Computed values

HSE06 on r²SCAN geometries gives an H atom (neighbours Zn at 1.63 Å (which has 3 O), Ga at 1.73 Å (3 O); nearest O at 2.47 and 2.71 Å; H at 2.26 Å) at an O vacancy holding two H (charge 0; as two H on metals; the missing O was bonded to 2 Ga and 1 Zn; nearest metals Ga at 1.7 Å, Ga at 1.9 Å, Zn at 2.0 Å, Zn at 3.8 Å and In at 3.9 Å) in InGaZnO₄ with an amorphous structure (remark: such values missed their lab check, which had only other elements; a learned potential made the glass) a quadrupole coupling C_Q of ²H of 0.080 MHz and a field-gradient asymmetry η of 0.23.

rev-vdW-DF2 predicts that a single B-for-Nb substitution 3.3 Å under the terminating Si plane of NbSi₂(101̄2) (B shifts off the site during geometry optimization) (remark: metastable, as the impurity lies lower away from the site) has a height of B above the clean surface's top atoms of -3.21 Å, a displacement of B from the lattice site of 1.19 Å, a distance from B to the nearest Si of 2.04 Å, a Bader charge of B of -1.31 e and a largest displacement of a host atom of 1.05 Å.

rev-vdW-DF2 predicts that SiH2N(C(CH3)(NCH(CH3)2))(CH(CH3)2) adsorbed on Ni/Si-terminated NiSi(010) (axes b < a < c) has a shortest bond from adsorbate C to surface Si of 2.02 Å, a shortest bond from adsorbate N to surface Si of 1.75 Å, a shortest bond from adsorbate Si to surface Ni of 2.27 Å, a shortest bond from adsorbate H to surface Ni of 1.64 Å, a C-C bond length within the adsorbate of 1.53 Å and a longest C-N bond length within the adsorbate of 1.50 Å.

rev-vdW-DF2 on r²SCAN+rVV10 geometries predicts that the reaction P=O + HF → P(F)-OH of one molecule with one P=O bond in BPSG oxide with atomic ratios B/Si = 3/14 and P/Si = 2/14 (simulation cell Si₂₈B₆P₄O₇₅) (lowest obtained in a survey of bonds of the same type) (remark: the same calculation in r2SCAN+rVV10 missed its lab check on reaction energies; the glass is a bond-switching model) has a reaction energy (from the free gas and the empty glass, negative if favourable) of -0.40 eV.

a mean-field microkinetic model on r²SCAN+rVV10//rev-vdW-DF2 (worse than guessing on published processes) predicts that thermal ALD of Ni2Si on Ni-terminated δ-Ni2Si(100) (axes b < a < c) from NiCl2, then SiCl4, then H2 (doses: 10 Pa for 2 s then 100 Pa for 10 s then 100 Pa for 10 s, with 5 s purges) (remark: this model missed its lab check; growth from the precursor alone may be false; self-limited growth, off the film's composition) has a net Ni growth per cycle (100 °C) of 0.62 atoms/nm², a net Si growth per cycle (100 °C) of 0.16 atoms/nm², a net Ni growth per cycle (300 °C) of 2.4 atoms/nm² and a net Si growth per cycle (300 °C) of 0.11 atoms/nm².

r²SCAN-D4//ωB97X-D3(BJ) gives the gas-phase ion-pair formation e⁻ + BMe(OMe) → B(OMe)⁺ + CH3⁻ + e⁻ (remark: not checked against measurements) a thermochemical threshold energy at 0 K of 11.37 eV.

B2GP-PLYP-D3(BJ)//ωB97X-D3(BJ) predicts that gaseous OsMe⁻ (triplet, anion of: methylosmium) (remark: a ground state's spin is unsure; spin-contaminated) has an electronic energy of the quintet relative to the triplet of 0.15 eV.

RPBE gives H₂O₂ over Mo(110) half covered by a (2×1) O adlayer in threefold hollows (molecular adsorption, coverage 0.89 nm⁻²) (remark: not checked against measurements; at best metastable, as a reacted form is lower in r2SCAN+rVV10) an adsorption energy (negative if bound) of -0.20 eV.